Calculated properties

| crystal | space group | system | method | remark | result |
|---|---|---|---|---|---|
| tetragonal Na₂GeN₂ | I4/mmm | +0.75% biaxial strain parallel to (100) | HSEsol | - | calculated smallest direct gap 1.572 eV; energy relative to the unstrained cell 0.691 meV/atom; mean in-plane stress, positive in tension 0.924 GPa |
| cubic SrKSb | F-43m | - | GW (G0W0@HSE06) | - | calculated band gap 2.42 eV |
| orthorhombic RuRh₂ | Immm | - | PBEsol | without LO-TO splitting | highest zone-center phonon 228 cm⁻¹ |
| trigonal ordered PbGe₀.₅Sn₀.₅ | P3m1 | - | HSE03 | - | density of states within about 0.2 eV of the Fermi level 0.131 states/eV per atom |
| monoclinic ordered Ba₀.₅Sr₀.₅SnSe₂ | P2/m | - | PBEsol | doubtful | hole mass (harmonic mean over directions) 0.288 m_e |
| rhombohedral Pd₃O₈ | R-3 | constrained to the Ni₃O₈ lattice | PBEsol+SOC | - | density of states within about 0.4 eV of the Fermi level 0.503 states/eV per atom |
| Cd4TeS3 | P-43m | - | PBEsol | - | highest zone-centre vibration of the computed cell 263.8 cm⁻¹; energy of mixing from CdTe and CdS in the F-43m structure 30.81 meV/atom |
| Ga2BiAs | R3m | - | rSCAN | - | density of states within about 0.2 eV of the Fermi level 0.075 states/eV per atom |
| trigonal TiSn₂S₃Se₃ | P3m1 | - | r2SCAN+rVV10 | - | hole mass (harmonic mean over directions) 0.228 m_e; shear modulus (Hill average) 22.04 GPa; Young's modulus (Hill average) 54.80 GPa; elastic constant C11 128.6 GPa; elastic constant C12 32.66 GPa |
| orthorhombic PbSi₄C | Imm2 | -1.2% strain applied along the [010] axis | PET-OMat-S (machine-learned potential) | - | volume 19.5 Å³ per atom |
| orthorhombic Hf₂ZrCN₂ | Imm2 | - | PBEsol | without LO-TO splitting | highest zone-center phonon 611 cm⁻¹ |
| C2F4 | P21/c | at 3 GPa | DSH | - | calculated smallest direct gap 9.914 eV |
| Fe3Ni3SbAs2 | P-62m | - | HSE06 | not the ground state | magnetic moment 1.00 μB per atom |
| trigonal Er₂LaNC₂ | P-3m1 | - | PBEsol | - | density of states within about 0.2 eV of the Fermi level 2.435 states/eV per atom; spin polarisation near the Fermi level -67.62 %; largest spin moment on one atom 2.819 μB |
| GaO | P63mc | - | RPA@r2SCAN | - | formation energy -1.08 eV per atom |
| monoclinic ordered GaSe₀.₅S₀.₅ | P2/m | - | HSE06+D3 | - | lattice constant a 6.364 Å; lattice constant b 3.680 Å; lattice constant c 8.290 Å; density 4.420 g/cm³; mean distance to the nearest neighbour 2.363 Å; β of the conventional cell 104.2 ° |